DFT results

[DFT (LDA)] single layer of Ga2Se3 adopting an α-In2Se3-type lattice, at +1% biaxial strain, in a form with sixfold metals and the middle anion centred (AbCaB), on the polar form's lattice (remark: not checked against measurements): E − E_polar = 383.62 meV per 5-atom cell
[optB88-vdW//r2SCAN+rVV10] a-Al2O3 with a surface OH coverage of 7.2 per nm², inhibitor layer of bis(dimethylamino)dimethylsilane (bound by SiMe2(NMe2)2 + H* → SiC4H12N* + C2H7N), 1.11 nm² supercell (remark: r2SCAN+rVV10 missed its lab check on layers' densities and losses; one patch of a glass that a learned potential made; the slab has a lower form): ΔE per molecule added, θ = 0 → 0.9 nm⁻² = -1.39 eV
[HISS] monoclinic HfO2 in P2_1/c, No. 14, N substitutional on O, O site with 3 Hf ligands, mean bond length 2.08 Å, net spin moment 1 μB when the charge is +4 and 0 μB when it is +3, metastable geometry at charge +4 (remark: it has rearranged away from the named sites; one charge is never the lowest (negative U); such values missed their lab check): Franck–Condon shift dFC in charge state +4, from the geometry of charge state +3 = 1.50 eV, Huang–Rhys factor in charge state +4, starting from the geometry of charge state +3 = 37, effective mode energy in charge state +4, one-dimensional +4/+3 configuration coordinate = 37 meV, Franck–Condon shift dFC in charge state +3, from the geometry of charge state +4 = 1.49 eV, Huang–Rhys factor in charge state +3, starting from the geometry of charge state +4 = 38, effective mode energy in charge state +3, one-dimensional +4/+3 configuration coordinate = 35 meV
[RPBE] cluster of 3 copper atoms on the tungsten (110) surface with half a monolayer of oxygen ordered (2×1) in threefold hollow sites, unreacted with the surface (remark: the same calculation in r2SCAN+rVV10 missed its lab check): energy of the heaped or upright form less the flat-lying form = 0.58 eV
[DFT-r2SCAN] SnO2:H (P42/mnm, 2.08% of the O sublattice, [H] = 1.1×10²¹ cm⁻³), non-SOC calculation, ordered array of neutral impurities, host at its undoped r2SCAN lattice constants (remark: the same calculation in HSE06 missed its lab check): optical m* for n-type carriers = 0.555 mₑ, unscreened Drude plasma energy = 1.69 eV
[PBEsol ΔSCF on r2SCAN+rVV10 geometries] H-terminated Si(100)-(2×1) (one H per dimer atom), Al atom (in C2H6Al; bonded to 2 C, and to Si of the surface) of reacted AlHMe2 (inserted into a surface Si-Si bond), areal coverage of 0.85 per square nanometer (remark: not checked against measurements; other products may be lower): core-level Al 2p3/2 binding-energy shift (relative to Al bonded to H and 2 C in gaseous AlHMe2) = -2.24 eV
[r2SCAN+rVV10 with PBEsol's Born charges and ε∞] RP-type layered perovskite Sr2ZrO4, stress-free, space group P42/ncm, the ideal Ruddlesden-Popper cell's axes a ≤ b, single domain at 0 K and fixed strain (remark: not checked against measurements): secant permittivity along b between ±1 MV/cm = 25.1, P(1 MV/cm) − P(0) along b = 2.14 μC/cm², volumetric capacitive energy density at 1 MV cm⁻¹ along b = 1.06 J/cm³
[optB88-vdW//rev-vdW-DF2] CHC(ads) layer on TaN(10-11) (ε phase, N-term.), surface cell area 1.12 nm² (remark: not checked against measurements; at best metastable in rev-vdW-DF2): average formation energy per adsorbate at a coverage of 8.9 nm⁻², relative to gas-phase CH4 and H2 = 3.31 eV, average formation energy per adsorbate at a coverage of 10.7 nm⁻², relative to gas-phase CH4 and H2 = 3.49 eV
[r2SCAN+rVV10//rev-vdW-DF2] the sublimation Zn4(dmae)4(Et)4(s) → Zn4(dmae)4(Et)4(g), molecular crystal, space group P21/c, 4 formula units per primitive cell, an ordered model of a disordered crystal (remark: the same calculation in rev-vdW-DF2 missed its lab check on differences between like compounds): magnitude of the static lattice energy (vibrations neglected) = 170.2 kJ/mol, estimated sublimation enthalpy ΔH_sub at 298 K (static ΔE_sub − 2RT) = 165.3 kJ/mol
[LC-ωPBE-D3(BJ)/SMD//B3LYP-D4] the aqueous cleavage of the Si-O bond of Si(OSiH3)2(CH3)-OSiH3 (a cluster model of a low-k organosilicate) by H2PO4⁻, 3 further explicit waters, etchant at 1 mol/L, associative path (remark: this method missed its lab check): largest free energy barrier at 25 °C measured from the reactants or any preceding minimum = 74.3 kJ/mol, log10 of the Eyring rate constant per bond (s⁻¹) at 25 °C and 1 M etchant = -0.2
[CCSD(T)//ωB97X-D3(BJ)] gas-phase electron–RuHCl3 collision process yielding the RuCl3⁺ fragment ion, a neutral H atom and 2 free electrons (remark: not checked against measurements; some of this molecule's thresholds have a large triples correction; a ground state's spin is unsure): thermodynamic threshold (T = 0 K) = 11.90 eV
[HSE06 on r2SCAN+rVV10 geometries] HfO2 (polar orthorhombic, No. 29) doped with Lu and Nb on 3.12% and 3.12% of the cation sites respectively, stress-free boundary conditions, one quasirandom Hf30LuNbO64 simulation cell, whole-cell polarization switching that swaps polar and spacer layers (remark: another path to the same state is lower): computed electronic band gap (at the transition state) = 5.10 eV
[r2SCAN ΔSCF] a-In–Ga–Zn–O with cation ratio In:Ga:Zn = 4:1:1, metal atom (of those within 4 Å) whose 1s level changes most at interstitial H (charge +1) (remark: not checked against measurements; a learned potential made the glass; without the cell's charged background, about 0.2 eV higher per unit of positive charge; some sites aren't minima in HSE06; some sites include a lasting rearrangement of the glass): mean In 3d core-level binding-energy shift over 13 In sites (relative to the In mean in the defect-free film) = 0.14 eV, In 3d XPS binding-energy shift from the element's average in the defect-free film (lowest of 13 sites occupied by In) = -0.39 eV, In 3d core-level binding energy shift relative to the In average in the defect-free film (maximum over 13 sites where the atom is In) = 0.53 eV, In 3d XPS binding-energy shift from the element's average in the defect-free film (mean over the 6 sites 5-fold coordinated by O) = 0.13 eV, In 3d XPS binding-energy shift from the element's average in the defect-free film (mean over the 7 sites 6-fold coordinated by O) = 0.14 eV
[transition-state theory on optB88-vdW//r2SCAN+rVV10 (no better than guessing on published processes)] bare Ru(0001) surface versus a methylated amorphous SiO2 surface used to model SiOCH, with 2.8 Si-CH3 and 1.4 OH per nm², initial uptake of bis(ethylcyclopentadienyl)ruthenium after the inhibitor hexafluoroacetylacetone (enol) (100 Pa; a layer with a one-molecule gap in each cell wherever it stays), precursor partial pressure 10 Pa (remark: r2SCAN+rVV10 missed its lab check on sticking probabilities; first steps on ideal surfaces, not a film's selectivity; one patch of a glass that a learned potential made; the slab may have a lower form; this approach missed its lab check on selectivity; uptake on Ru(0001) may be too high; uptake on SiOCH may be too high): decadic logarithm of the uptake rate ratio r(Ru(0001))/r(SiOCH) at 250 °C = 14.7, decadic logarithm of the uptake rate ratio r(Ru(0001))/r(SiOCH) at 350 °C = 12.4
[DD-r2SCAN] InGaZnO4 in P2/m, Al on Zn's site next to a vacancy of Zn, with its cations ordered, in its lowest form at each charge (remark: not checked against measurements): relaxation volume ΔV_rel of the -1 charge state, Fermi energy at the valence band edge = -6.9 Å^3, relaxation volume for q = -1, EF at the CBM = -10.6 Å^3, ∂E^f/∂ε_biax, (001) plane, tensile ε > 0, q = -1, EF = VBM = 1 meV/%, strain derivative of the defect formation energy under uniaxial tension along [100], charge state -1, Fermi level at the VBM = 10 meV/%
[ωB97X-D3(BJ)] product complex of the vapor-phase ligand redistribution RhCl3 + Al(C2H5)3 → Rh(C2H5)Cl2 + Al(C2H5)2Cl, spin singlet: Hirshfeld charge of the first reactant fragment = -0.26 e
[DFT-r2SCAN] Ag in Fm-3m, free-standing 0.87 nm diameter [100] nanowire, 14 atoms per repeat, 300 K, current along the wire, by projection on atomic spheres: proportion of the total ballistic conductance G_bal on atoms with reduced coordination = 87.0 %
[scalar-relativistic Hartree-Fock] Be–Ga pair (neutral atoms, isolated), vs. Ecm, classical scattering on the repulsive part of V(r), lowest state found (remark: not checked against measurements): σm at 100 eV = 1.88 Å², σm at 300 eV = 0.986 Å², σm at 1000 eV = 0.411 Å², σm at 3000 eV = 0.160 Å²
[optB88-vdW//rev-vdW-DF2] an adlayer of C2H5 on Co(0001), 0.85 nm² cell (remark: not checked against measurements): average formation energy per adsorbate at a coverage of 1.2 nm⁻², relative to gas-phase CH4 and H2 = 1.09 eV, average formation energy per adsorbate at a coverage of 2.4 nm⁻², relative to gas-phase CH4 and H2 = 1.08 eV, average formation energy per adsorbate at a coverage of 3.5 nm⁻², relative to gas-phase CH4 and H2 = 1.09 eV, average formation energy per adsorbate at a coverage of 4.7 nm⁻², relative to gas-phase CH4 and H2 = 1.10 eV, average formation energy per adsorbate at a coverage of 5.9 nm⁻², relative to gas-phase CH4 and H2 = 1.25 eV, average formation energy per adsorbate at a coverage of 8.2 nm⁻², relative to gas-phase CH4 and H2 = 1.52 eV
[optB88-vdW//rev-vdW-DF2] surface reaction *HF → *F + *H on the Ru(0001) surface already carrying 9.8 fluorine atoms per nm², surface cell area 1.02 nm² (remark: the same calculation in rev-vdW-DF2 missed its lab check on clean surfaces' barriers; an adsorbed state may be short-lived; the barrier may be too high, as the path starts above the reactants' lowest state; the layer rearranges into a higher form than its reference, and a lower one may exist): intrinsic activation energy of the surface step, from the adsorbed reactant = 1.62 eV
[ωB97X-D3(BJ)] gaseous ZrCl4⁻, doublet, anion of: zirconium tetrachloride: E_ZPE = 0.112 eV, lowest harmonic vibrational frequency = 56 cm⁻¹, highest harmonic vibrational frequency = 357 cm⁻¹
[PBEsol (partly with r2SCAN force constants) + T-matrix and Boltzmann transport] zinc-blende BP in F-43m, Cr on B's site, charge +1, 2 unpaired electrons, no free-carrier scattering, 1e20 defects/cm³ (remark: the same calculation in r2SCAN missed its lab check on dopants that give free carriers; leaves out scattering by the defect's spin or reorientation; from a small supercell, whose images affect the defect strongly): lattice thermal conductivity κL at 300 K in the mass-only approximation for defect scattering = 219 W m⁻¹ K⁻¹, lattice thermal conductivity κL at 300 K including only the force-constant perturbation of the defect = 177 W m⁻¹ K⁻¹
[DFT-r2SCAN] regular Si-Si bond with added NH near the interface of SiO2 on Si(001) (model 2), 1.9 Å on the silicon side of interface no. 1 (remark: one site in one model; this method missed its lab check): r(N-H) at charge 0 = 1.017 angstrom, harmonic N-H stretch wavenumber, charge state 0 = 3468 cm⁻¹, anharmonic N-H stretch vibration wavenumber, q = 0 = 3312 cm⁻¹, harmonic N-D stretch wavenumber at charge state 0 = 2534 cm⁻¹, anharmonic N-deuterium stretching vibrational frequency in the 0 charge state = 2451 cm⁻¹
[DFT-r2SCAN] cubic In2O3, Au substitutional on In, 0 charge state, on the indium site with 6 oxygen neighbors between 2.13 and 2.23 Å: average Bader charge of 2 O atoms 2.0 Å from the defect center = -1.10 e, average Bader charge of 2 O atoms 2.1 Å from the defect center = -1.13 e, average Bader charge of 2 O atoms 2.6 Å from the defect center = -1.25 e, average Bader charge of 2 In atoms 3.3 Å from the defect center = 1.92 e, average Bader charge of 4 In atoms 3.5 Å from the defect center = 1.94 e, average Bader charge of 2 In atoms 3.7 Å from the defect center = 1.94 e
[PBE0-D3(BJ)//ωB97X-D3(BJ)] Mg(O2CH) + O2CH dissociation channel of the isolated Mg(O2CH)2 molecule (remark: not checked against measurements): bond dissociation energy D_0 = 5.36 eV
[LAK + Boltzmann transport with a constant relaxation time] Mo3B2 in P4/mbm, r2SCAN structure (remark: the same calculation in r2SCAN missed its lab check on Hall coefficients for a constant mean free path): ordinary low-field Hall coefficient RH for B ∥ a at 295 K (negative for electrons) = -1.21 ×10⁻¹⁰ m³/C, weak-field ordinary Hall constant at 295 K for a c-axis field (positive if hole-like) = -2.28 ×10⁻¹⁰ m³/C, direction-averaged initial slope dρ_H/dB of the ordinary Hall resistivity at 295 K (negative if electron-like) = -1.57 ×10⁻¹⁰ m³/C
[ωB97M-V//ωB97X-D3(BJ)] the gas-phase dissociation BMe(OtBu)⁻ → BMe + OtBu⁻ (remark: not checked against measurements): 0 K dissociation energy = 2.99 eV
[harmonic transition-state theory on r2SCAN+rVV10//rev-vdW-DF2] reaction Co(EtCp)2* → Co(EtCp)* + (EtCp)* on Al/Co-terminated CoAl(110) (remark: the same calculation in rev-vdW-DF2 missed its lab check on barriers; the energy of spin polarization is rev-vdW-DF2's; DFT didn't follow the whole path; the slab's lower magnetic state isn't used): log10 kf(200 °C) in s⁻¹ = -0.3, log10 kf(300 °C) in s⁻¹ = 2.0, log10 kf(400 °C) in s⁻¹ = 3.7, log10 of the reverse rate constant in s⁻¹ at 300 °C, per site at unit coverages = -10.3, base-10 logarithm of the reactive sticking coefficient at 300 °C = -1.9
[PBE0-D3(BJ)//ωB97X-D3(BJ)] gas-phase dissociative ionization e⁻ + PHMe → PMe + H⁺ + 2 e⁻ (remark: not checked against measurements): thermodynamic threshold (T = 0 K) = 16.75 eV
[DD-PBE0] N_O defect in a-In-Zn-O (In/Zn = 1/5), per-site values, averaged (remark: a learned potential made the glass; not checked against measurements, and a related check on crystals missed; the sites that gave a value needn't be typical): O-vacancy filling reaction energy vs. ½N2 (q_empty = 0, q_filled = -1, EF at CBM, favorable below zero) = 0.32 eV, O-vacancy filling reaction energy vs. ½N2 (q_empty = +2, q_filled = -1, EF at CBM, favorable below zero) = 0.02 eV
[DFT-r2SCAN] a-In–Ga–Zn–O with cation ratio In:Ga:Zn = 1:1:4, O atom (bonded to 1 Ga and 2 Zn; 1.90 Å from the defect) at interstitial H (charge +1; as a hydroxyl; nearest metals Zn at 2.5 Å, Zn at 2.5 Å, Zn at 2.6 Å, Zn at 2.7 Å and Ga at 3.2 Å) (remark: not checked against measurements; a learned potential made the glass; without the cell's charged background, about 0.2 eV higher per unit of positive charge; with the core hole its sign may differ): O 1s binding energy shift without final-state effects, relative to the O average in the defect-free film = 0.38 eV, initial-state oxygen 1s core-electron binding energy minus that of the same atom without the defect = 0.34 eV
[DFT-r2SCAN] Ir in Fm-3m, No. 225, suspended 0.81 nm diameter [111]-oriented nanowire, 24 atoms/cell (remark: magnetic here, unlike the bulk, perhaps spuriously): mean change in bond length after relaxation, relative to the as-cut structure = -1.6 %, maximum internuclear distance across the wire = 7.2 angstrom